{"formula": "Bi₂Ga₂Al₂O₉", "sg": "Pbam", "xc": "r²SCAN+U", "κL along a at room temperature (BTE, r2SCAN+U) [W m-1 K-1]": 5.45, "b-axis lattice thermal conductivity κl at room temperature from Boltzmann transport theory at the r²SCAN+U level [W m-1 K-1]": 6.31, "κL along c at room temperature (r2SCAN+U, phonon BTE) [W m-1 K-1]": 7.78, "lattice thermal conductivity along the most conductive direction at room temperature (BTE, r2SCAN+U) [W m-1 K-1]": 7.78, "MFP above which phonons contribute half of κL at room temperature from the Boltzmann transport equation with r²SCAN+U [nm]": 81.1, "κl,avg (300 K, isotopically pure, BTE, r²SCAN+U) [W m-1 K-1]": 6.56}
{"formula": "SrCaCr(PO₄)₂", "sg": "P1̄", "xc": "r²SCAN+U", "atomic volume [Å^3/atom]": 12.7}